r²SCAN+rVV10//rev-vdW-DF2 predicts that the surface reaction MoF5_ads + H_ads → MoF4_ads + HF_ads on Si-terminated Mo3Si(110) (remark: the same calculation in rev-vdW-DF2 missed its lab check; a lower path, on which other bonds change too, may exist) has a reaction barrier referenced to the separately adsorbed reactants of 1.27 eV.

r²SCAN+rVV10//rev-vdW-DF2 predicts that the reaction NH2* + NH* → NH3* + N* on Hf/N-terminated HfN(100) (remark: the same calculation in rev-vdW-DF2 missed its lab check; the program warned about an electronic state; the top lies below the separated reactants or products) has a reaction barrier referenced to the separately adsorbed reactants of 1.21 eV.

r²SCAN+rVV10//rev-vdW-DF2 gives the reaction CH3NCHO* + O* → CH3NCO* + OH* on Cu(111) (remark: the same calculation in rev-vdW-DF2 missed its lab check) a reaction barrier referenced to the separately adsorbed reactants of 1.60 eV.

r²SCAN+rVV10//rev-vdW-DF2 predicts that the reaction AlCl* + H* → Al* + HCl* on Rh(111) (remark: the same calculation in rev-vdW-DF2 missed its lab check; the slab's lower magnetic state isn't used) has a reaction barrier referenced to the separately adsorbed reactants of 2.27 eV.

r²SCAN+rVV10//rev-vdW-DF2 predicts that the reaction CH2CHCHCH2O* + O* → CH2CHCCH2O* + OH* on Ru(10-11) (remark: the same calculation in rev-vdW-DF2 missed its lab check) has a reaction barrier referenced to the separately adsorbed reactants of 1.32 eV.

RPBE//rev-vdW-DF2 gives the reaction Nb(CH3)3Cl2* + Si* → Nb(CH3)3Cl* + SiCl* on Si-terminated NbSi2(10-12) (remark: the saddle has no imaginary mode on a rigid slab) a reaction barrier referenced to the separately adsorbed reactants of 0.56 eV.

optB88-vdW//rev-vdW-DF2 predicts that the reaction SiCl* + H* → HCl* + Si* on Si-terminated tetragonal WSi2(112) (remark: the same calculation in rev-vdW-DF2 missed its lab check) has a reaction barrier referenced to the separately adsorbed reactants of 1.62 eV.

optB88-vdW//rev-vdW-DF2 gives the conversion of adsorbed CHC and adsorbed oxygen into adsorbed C2 and adsorbed OH on Ir(211) (remark: the same calculation in rev-vdW-DF2 missed its lab check) a reaction barrier referenced to the separately adsorbed reactants of 2.35 eV.

RPBE//rev-vdW-DF2 gives PtCl2* + H* → PtCl* + HCl* on the Si-terminated PtSi(011) surface (b < a < c) (remark: the saddle is only one stage's, and another may be higher; DFT didn't follow the whole path) a reaction barrier referenced to the separately adsorbed reactants of 1.58 eV.

RPBE//rev-vdW-DF2 gives the reaction SiF* + H* → HF* + Si* on Ru/Si-terminated CsCl-type RuSi(110) a reaction barrier referenced to the separately adsorbed reactants of 2.09 eV.

r²SCAN+rVV10//rev-vdW-DF2 predicts that the reaction CH2CHCH(CH2)O* + O* → CH2CH(O)CHCH* + OH* on Mo(110) (remark: the same calculation in rev-vdW-DF2 missed its lab check) has a reaction barrier referenced to the separately adsorbed reactants of 1.29 eV.

RPBE//rev-vdW-DF2 predicts that Al(N(CH3)2)2* + ScCl3* → Al(N(CH3)2)2Cl* + ScCl2* on the Al/Sc-terminated Al3Sc(111) surface has a reaction barrier referenced to the separately adsorbed reactants of 1.11 eV.

optB88-vdW//rev-vdW-DF2 predicts that the reaction SiCH3* + H* → CH4* + Si* on Si-terminated TiSi(210) (axes b < c < a) (remark: the same calculation in rev-vdW-DF2 missed its lab check; a lower path, on which other bonds change too, may exist) has a reaction barrier referenced to the separately adsorbed reactants of 2.11 eV.

rev-vdW-DF2 gives Al(N(CH3)2)3* + NiCl2* → Al(N(CH3)2)3Cl* + NiCl* on the Al/Ni-terminated NiAl(110) surface (remark: this method missed its lab check; only an estimate, as no saddle converged) a reaction barrier referenced to the separately adsorbed reactants of 0.96 eV.

optB88-vdW//rev-vdW-DF2 predicts that the reaction of surface-bound NH3 with one bromine adatom that leaves NH2 and HBr adsorbed on the Mo/N-terminated (001) face of beta-phase Mo2N (remark: the same calculation in rev-vdW-DF2 missed its lab check; the program warned about an electronic state) has a reaction barrier referenced to the separately adsorbed reactants of 2.02 eV.

r²SCAN+rVV10//rev-vdW-DF2 gives Al(CH3)2Cl* + TaBr5* -> Al(CH3)2BrCl* + TaBr4* on Al-terminated Al3Ta (110) (remark: the same calculation in rev-vdW-DF2 missed its lab check; further bonds break past the saddle) a reaction barrier referenced to the separately adsorbed reactants of 0.96 eV.

r²SCAN+rVV10//rev-vdW-DF2 predicts that the H2O* + I* → HI* + OH* step on the (110) surface of RhAl with mixed Al/Rh termination (remark: the same calculation in rev-vdW-DF2 missed its lab check) has a reaction barrier referenced to the separately adsorbed reactants of 1.32 eV.

r²SCAN+rVV10//rev-vdW-DF2 gives the reaction Ni(Cp)* + H* → Ni* + CpH* on Ni-terminated δ-Ni2Si(100) (axes b < a < c) (remark: the same calculation in rev-vdW-DF2 missed its lab check; the saddle is only one stage's, and another may be higher; DFT didn't follow the whole path) a reaction barrier referenced to the separately adsorbed reactants of 0.62 eV.

RPBE//rev-vdW-DF2 predicts that the reaction tmeda* + O* → CH3N(CH3)CH2CHN(CH3)CH3* + OH* on Ni(111) (tmeda: tetramethylethylenediamine) has a reaction barrier referenced to the separately adsorbed reactants of 1.61 eV.

r²SCAN+rVV10//rev-vdW-DF2 predicts that the reaction Ti(CH3)Cl3* + H* → TiCl3* + CH4* on Si-terminated C49-TiSi2(021) (axes a < c < b) (remark: the same calculation in rev-vdW-DF2 missed its lab check; a lower minimum lies just before the saddle; DFT didn't follow the whole path) has a reaction barrier referenced to the separately adsorbed reactants of 0.30 eV.

rev-vdW-DF2 gives the surface reaction AlH(CH3)2I_ads + Cu_ads → Al(CH3)2I_ads + CuH_ads on Al-terminated θ-CuAl2(001) (remark: this method missed its lab check; the surface itself rearranges; only an estimate, as no saddle converged) a reaction barrier referenced to the separately adsorbed reactants of 0.78 eV.

r²SCAN+rVV10//rev-vdW-DF2 gives the reaction of adsorbed IrCl3 with adsorbed SiI3 to give adsorbed IrCl2 and SiClI3 on silicon-terminated IrSi(011) (lattice constants b < a < c) (remark: the same calculation in rev-vdW-DF2 missed its lab check; a bond is so stretched that an adsorbate may be little more than its pieces; a lower path, on which other bonds change too, may exist; the barrier may be far too high, as the path may not begin at the reactant's lowest pose; further bonds break past the saddle) a reaction barrier referenced to the separately adsorbed reactants of 1.37 eV.

RPBE//rev-vdW-DF2 gives the reaction Ru(Cp)* + H* → Ru* + CpH* on Al-terminated RuAl(100) (remark: the path may rise further; only an estimate, as no saddle converged) a reaction barrier referenced to the separately adsorbed reactants of 2.51 eV.

rev-vdW-DF2 gives the surface reaction Co(TMEDA)Cl2(ads) + Al(C2H5)2(ads) → Co(TMEDA)Cl(ads) + Al(C2H5)2Cl(ads) on CoAl(110) with Al/Co termination (tmeda: tetramethylethylenediamine) (remark: this method missed its lab check; only an estimate, as no saddle converged) a reaction barrier referenced to the separately adsorbed reactants of 0.41 eV.